Crystal  Space group  Method  Remark  Result
Pt(001) on Sr-ended SrZrO3(010) (orthorhombic perovskite structure)  -  r2SCAN+rVV10  this method failed a lab check: a work of adhesion's change between two substrates  work of separation 1.50 J/m^2; work of adhesion W_ad (at most 2γ_metal) 1.50 J/m^2; Young's contact angle 114 degrees
KTa0.75Nb0.25O3/PbHfO3 on PbHfO3(001)  -  a dielectric-dependent hybrid with spin–orbit coupling  this method failed a lab check: barrier for electrons  conduction band offset (PbHfO3 relative to KTa0.75Nb0.25O3) 0.878 eV
Pbcn FeAl3Si2(001) on P-4m2 CdZnTe2(112) [zincblende (110)], fit 4  -  r2SCAN+rVV10 with HSE06 band edges  this method failed a lab check: a barrier's change between two metals on one substrate  barrier height Φ_Bn 0.440 eV; barrier height Φ_Bp 1.09 eV
NiSi2/ZnTe(110) interface  -  r2SCAN with HSE06 band edges  this method failed a lab check: a barrier's change between two contacts on one III–V crystal; this method failed a lab check: a barrier's change between two nitrides or other such compounds on Si or Ge  barrier height Φ_Bn 1.36 eV; barrier height Φ_Bp 0.596 eV
Pb2O3  No. 14  hybrid DFT (HSE06)  -  N_v*K* (electrons, HSE06) 2.5; m_e* (HSE06, lightest direction) 0.58 m_0; HSE06 conduction-band effective mass in the heavy-mass direction 5.25 m_0; minimum vertical separation between the two lowest conduction bands near the CBM (HSE06) 0.87 eV; assured Fermi surface complexity factor for electrons from HSE06 2.5; assured conduction-band density of states effective mass at the HSE06 level 2.27 m_0
I-42d CuBS2(101) on Pnma CaTiO3(100)  -  r2SCAN+rVV10 with HSE06 band edges  -  valence band offset (CuBS2 relative to CaTiO3) 2.71 eV; conduction band offset (CuBS2 relative to CaTiO3) 1.52 eV
I-42d AgInSe2(110) on P63/mmc MoSe2(0001)  -  r2SCAN+rVV10 with HSE06 band edges  -  valence band offset (AgInSe2 relative to MoSe2) -0.470 eV; conduction band offset (AgInSe2 relative to MoSe2) -0.988 eV
P-3m1 BaMg2Bi2(0001) on R-3 MgTiO3(01-12), fit 2  -  r2SCAN+rVV10 with HSE06 band edges  -  valence band offset (BaMg2Bi2 relative to MgTiO3) 4.49 eV; conduction band offset (BaMg2Bi2 relative to MgTiO3) -0.205 eV
pyrite-type PtAs2(110) grown on tetragonal Bi2O2Se(103)  -  r2SCAN+rVV10 with HSE06 band edges  -  valence band offset (PtAs2 relative to Bi2O2Se) 0.499 eV; conduction band offset (PtAs2 relative to Bi2O2Se) 0.266 eV
fcc Al(100)/rhombohedral CaSnF6(01-12) stack  -  r2SCAN+rVV10  -  closest atomic contact across the interface 1.91 Å; interface dipole (ID) 1.09 eV
cubic ZnS(100)/tetragonal Ca2ZnN2(001) stack  -  r2SCAN+rVV10  -  work of separation 1.11 J/m^2; closest atomic contact across the interface 1.92 Å; interface dipole (ID) 2.58 eV
Pm-3m MgPd(111) on Fd-3m LaNi2(111)  -  r2SCAN+rVV10  -  work of separation 2.42 J/m^2; closest atomic contact across the interface 2.59 Å; interfacial contact potential 1.73 eV
tetragonal Zn3P2(001)/PuBr3-type DyCl3(001) stack  -  r2SCAN+rVV10  -  work of separation 0.146 J/m^2; closest atomic contact across the interface 2.64 Å; interface dipole (ID) 0.540 eV
CsCl-type TbZn(100)/cubic InSb(110) interface  -  r2SCAN+rVV10 with HSE06 band edges  this method failed a lab check: a barrier's change between two metals on one substrate; 4f levels left out  barrier height Φ_Bn -0.0740 eV; barrier height Φ_Bp 0.163 eV
rhombohedral B13C2(01-12)/orthorhombic CaZrO3(001) stack  -  r2SCAN+rVV10  -  closest atomic contact across the interface 1.41 Å; interface dipole (ID) 2.08 eV
trirutile Bi2MgO6(100)/monoclinic HfZrO4(001) [ferroelectric hafnia (100)] stack  -  r2SCAN+rVV10  -  work of separation 1.84 J/m^2; closest atomic contact across the interface 2.10 Å; interface dipole (ID) -1.59 eV
cubic LaTe(100)/orthorhombic SrCO3(101) stack  -  r2SCAN+rVV10  -  closest atomic contact across the interface 2.58 Å; interface dipole (ID) 1.39 eV
cubic InP(110) grown on antifluorite K2Te(111), fit 2  -  r2SCAN+rVV10 with HSE06 band edges  -  valence band offset (InP relative to K2Te) 0.0491 eV; conduction band offset (InP relative to K2Te) -1.35 eV
SrTl on amorphous HfO2  -  DFT (r2SCAN)  a learned potential made the glass  work function of the separated electrode 2.57 eV; work of separation W_sep without relaxation 2.07 J/m^2
F-43m AlAs(110) on R-3m CuAlO2(01-12)  -  r2SCAN+rVV10 with HSE06 band edges  -  valence band offset (AlAs relative to CuAlO2) 0.904 eV; conduction band offset (AlAs relative to CuAlO2) -0.613 eV
spinel ZnAl2S4(110)/tetragonal InGaP2(100) [zincblende (110)] stack  -  r2SCAN+rVV10  -  work of separation 0.690 J/m^2; closest atomic contact across the interface 2.34 Å; interface dipole (ID) 0.597 eV
trigonal Sb2Te(0001)/orthorhombic InGaN2(010) [wurtzite (10-10)] stack  -  r2SCAN+rVV10  -  closest atomic contact across the interface 2.17 Å; interface dipole (ID) -0.116 eV
L21 Co2FeAl(111)/trigonal La2O3(01-11) stack, fit 2  -  r2SCAN+rVV10  -  closest atomic contact across the interface 2.00 Å; interface dipole (ID) 1.81 eV
Im-3m V(110) on P63/mmc MoS2(0001), fit 2  -  r2SCAN+rVV10 with HSE06 band edges  this method failed a lab check: a barrier's change between two metals on one substrate  barrier height Φ_Bn 0.761 eV; barrier height Φ_Bp 0.685 eV